Calculated properties

formula & symmetry & system & theory & remark & result \\
\hline
B19 TiAu & Pmma & Hf substituting for Ti, 1 in 16 & optPBE-vdW & doubtful: it includes the strain energy of another functional's geometry & ΔE$_{sub}$ -0.09 eV \\
ZnHgCd$_{4}$Te$_{6}$ & R3, #146 & neutral native Te interstitial (Te$_{\mathrm{i}}$), 24-atom cell, from the pure elements & DFT-LDA & doubtful: it includes the strain energy of another functional's geometry & formation energy 1.26 eV \\
ZrSrAs$_{2}$O$_{8}$ & C2/m, #12 & P on the As site (P$_{\mathrm{As}}$), 1 in 6 & r²SCAN & - & theoretical largest eigenvalue gap in the neighborhood of the Fermi level 4.331 eV; theoretical gap between the highest occupied and lowest unoccupied levels 4.331 eV \\
AlRu$_{4}$Nb$_{2}$Ti & R$\bar{3}$m, #166 & neutral Ti-on-Nb antisite (Ti$_{\mathrm{Nb}}$), 32-atom cell, from the pure elements & HSE & doubtful: it includes the strain energy of another functional's geometry & formation energy -1.35 eV \\
Cs2LiRhCl6 & P-3m1 & - & sX-LDA & - & theoretical largest eigenvalue gap in the neighborhood of the Fermi level 3.634 eV; theoretical gap between the highest occupied and lowest unoccupied levels 3.634 eV \\
Ga$_{4}$Mn$_{2}$Y & I4/mmm, #139 & - & HSE & - & electronic density of states near the Fermi level (within about 0.2 eV) 0.381 states/eV per atom; electron spin polarization in an energy window around E$_{F}$ -5.61 %; largest local magnetic moment (spin contribution) 3.968 μ_B \\
Zn$_{3}$Cu$_{2}$Ta & P4/mmm, #123 & neutral Cu-on-Ta antisite (Cu$_{\mathrm{Ta}}$), 24-atom cell & DFT-LDA & - & electronic density of states near the Fermi level (within about 0.4 eV) 0.368 states/eV per atom \\
Ag$_{2}$Pt & - & thin (10$\bar{1}$1)-oriented layer, about 11 Å thick ({511} on the underlying cubic axes) & TASK & - & electronic density of states near the Fermi level (within about 0.2 eV) 0.338 states/eV per atom \\